LaFClI [R3m, #160], -1.5% biaxial strain in the (0001) plane; PET-MAD-S 1.6+D3(BJ) (machine-learned potential); energy relative to the unstrained structure: 5.041 meV atom⁻¹; avg. in-plane stress (+ = tension): -2.030 GPa
In4S2Te3Se [P1, #1], -2% biaxial strain in the (010) plane; r²SCAN; energy relative to the unstrained structure: 3.058 meV atom⁻¹; avg. in-plane stress (+ = tension): -0.756 GPa
In2GaAsSb2 [P3m1, #156], +0.75% biaxial strain in the (0001) plane; r²SCAN; energy relative to the unstrained structure: 1.156 meV atom⁻¹; avg. in-plane stress (+ = tension): 0.789 GPa
MgIn2SeS3 [P1, #1], +2.4% uniaxial strain along [100]; r²SCAN; energy relative to the unstrained structure: 1.083 meV atom⁻¹; uniaxial stress σ (positive in tension): 0.567 GPa
In5P4Sb [Cm, #8], +3% uniaxial strain along [100]; PET-OMAD-S+D3(BJ) (machine-learned potential); energy relative to the unstrained structure: 6.236 meV atom⁻¹; uniaxial stress σ (positive in tension): 2.590 GPa
indium disilicate (In2Si2O7) [C2/m, #12], +2% uniaxial strain along [001]; r²SCAN; energy relative to the unstrained structure: 2.329 meV atom⁻¹; uniaxial stress σ (positive in tension): 3.160 GPa
In6NP4As [R3], +2% biaxial strain in the (0001) plane, other dimensions held; r2SCAN+rVV10; energy relative to the unstrained structure: 10.15 meV atom⁻¹; avg. in-plane stress (+ = tension): 3.233 GPa
rubidium hydrosulfide (RbHS) [Cmcm, #63], +2% biaxial strain in the (001) plane; LDA; energy relative to the unstrained structure: 1.245 meV atom⁻¹; avg. in-plane stress (+ = tension): 0.477 GPa